DFT results

Co-In compound CoIn3 (#136) by r²SCAN -> theoretical E_gap 0.00 eV
BeTl2GeTe4 (#121) by DD-r2SCANH with spin-orbit coupling -> theoretical E_gap 0.76 eV
Zn2Ge3O8 (#212) by evGW0 -> theoretical E_gap 5.58 eV
Zr-In compound Zr3In (#221) by r2SCAN+rVV10 -> theoretical E_gap 0.00 eV
β-NaFeO2-type cadmium germanium nitride by evGW0 -> theoretical E_gap 2.41 eV
sodium praseodymium telluride NaPrTe2 (#227) by HSE (remark: 4f levels left out) -> theoretical E_gap 1.63 eV
Ba2GeSe (#63) by HSE -> theoretical E_gap 0.00 eV
sodium zirconium sulfide Na2ZrS3 (#12) by HSE -> theoretical E_gap 2.68 eV
OsSbSe (#14) by HSE -> theoretical E_gap 1.79 eV
bismuth indium telluride Bi3InTe6 (#160) by HSE06+D3 (remark: without spin-orbit coupling) -> theoretical E_gap 0.23 eV
sodium manganese sulfide Na2MnS2 (#72) by r2SCAN+rVV10 -> theoretical E_gap 2.75 eV
SrSc2S4 (Pnma) by HSE -> theoretical E_gap 2.33 eV